Computed values

Q: What does HSE06 give for BrCs4FH2 [Pmmm]?
A: The electron band mass is 0.67 m_0.

Task: estimate the r2SCAN result for Al4InP3Sb2 [Imm2] (remark: doubtful).
Answer: electron band mass 0.37 m_0

Q: What does r2SCAN give for LiMgN3SiSr [C2/m] (remark: doubtful)?
A: The electron band mass is 0.42 m_0.

Q: What does r2SCAN give for In2Rb2S3Se [Pm]?
A: The electron band mass is 0.21 m_0.

Q: What does BEEF-vdW give for InKP [P-1]?
A: The electron band mass is 0.23 m_0.

Task: estimate the r2SCAN result for B4BaCaF16 [C2/m].
Answer: electron band mass 1.39 m_0

Q: What does TASK give for AcNaPb2Se4 [I-4m2]?
A: The electron band mass is 0.28 m_0.

Q: What does TASK give for LaSeO3F [P21/m]?
A: The electron band mass is 3.78 m_0.

Q: What does rVV10 give for an atomically thin sheet of F2O6P2Ti [P-3m1] (2 layers)?
A: The electron band mass is 0.99 m_0.

Q: What does rVV10 give for Bi5S4SbTe5 [Cm]?
A: The electron band mass is 0.14 m_0.

Q: What does LAK give for Br3I3Mg2Mn [P1] (remark: doubtful)?
A: The electron band mass is 1.57 m_0.

Q: What does HSE12s give for SrAsO3 [C2/m] (remark: doubtful)?
A: The electron band mass is 0.27 m_0.

Task: estimate the r2SCAN+rVV10 result for SiSb2Te4 [R-3m] (remark: doubtful: the gap is so narrow that the bands may be inverted).
Answer: electron band mass 0.09 m_0

Q: What does r2SCAN give for AlBInP3 [Imm2]?
A: The electron band mass is 0.37 m_0.

Q: What does LDA give for AgAlCd2S4 [I-42m]?
A: The electron band mass is 0.15 m_0.

Task: estimate the r2SCAN result for As5Cd6K3PRb3 [P31m] (remark: doubtful: the gap is so narrow that the bands may be inverted).
Answer: electron band mass 0.03 m_0

Task: estimate the HSE06 result for Sc2BiSbO8 [Cmmm].
Answer: electron band mass 0.33 m_0

Q: What does MGGAC give for C9Ca9Se2Te [P-62m] (remark: doubtful)?
A: The electron band mass is 1.22 m_0.

Q: What does rev-vdW-DF2 give for AuBO2 [C2/c]?
A: The electron band mass is 0.78 m_0.

Task: estimate the r2SCAN+D3(BJ) result for an atomically thin sheet of AlAsSSi [P3m1] (1 layer).
Answer: electron band mass 0.68 m_0

Q: What does rVV10 give for As3Cl3SSe2 [R3]?
A: The electron band mass is 0.36 m_0.

Q: What does PBEsol give for AsO3Sc [R3m]?
A: The electron band mass is 1.10 m_0.

Q: What does PBEsol+D3(BJ) give for Br6CsPbTl [P312]?
A: The electron band mass is 1.56 m_0.

Task: estimate the r2SCAN result for GeO8SiTaY [I-4m2].
Answer: electron band mass 1.87 m_0

Task: estimate the HSE06 result for H2LuO2S2Y [Pm].
Answer: electron band mass 1.32 m_0

Q: What does PBEsol give for Cd5HgS5Se [Pm]?
A: The electron band mass is 0.06 m_0.

Q: What does r2SCAN give for perovskite caesium calcium hydride [Pm-3m]?
A: The electron band mass is 0.47 m_0.

Q: What does LDA give for S3SeSnTi [Pm] (remark: doubtful: the gap is so narrow that the bands may be inverted)?
A: The electron band mass is 0.89 m_0.

Q: What does SG4 give for O5SiSnZn [C2/c]?
A: The electron band mass is 0.33 m_0.

Task: estimate the r2SCAN+D3(BJ) result for AlGa2InS2Se2 [Cm].
Answer: electron band mass 0.18 m_0

Task: estimate the PBEsol result for AuInTe2 [I-42m].
Answer: electron band mass 0.23 m_0

Task: estimate the rev-vdW-DF2 result for PtS2Se2Sn [C2/m].
Answer: electron band mass 0.85 m_0